Simulation summary

RhSe2Cl7 [P2_1/c], Zn_Rh center | the study of a defect (r2SCAN+rVV10, against HSE06's band edges) | mid-gap defect formation energy in the most favourable chemical-potential limit 1.22 eV
γ-YPS, Cu_i center | the study of a defect (r2SCAN, against HSE06's band edges) | mid-gap defect formation energy in the most favourable chemical-potential limit 2.45 eV | interstitial E_f at E_F = E_g/2 (elemental chemical potential) 2.45 eV
Ba2ErBiO6 [C2/m], Ti_Bi center | the study of a defect (r2SCAN, against HSE06's band edges) | mid-gap defect formation energy in the most favourable chemical-potential limit 0.55 eV
LaAsTe [Pnma], F_i center | the study of a defect (r2SCAN, against HSE06's band edges) | mid-gap defect formation energy in the most favourable chemical-potential limit 1.96 eV | interstitial E_f at E_F = E_g/2 (elemental chemical potential) -2.73 eV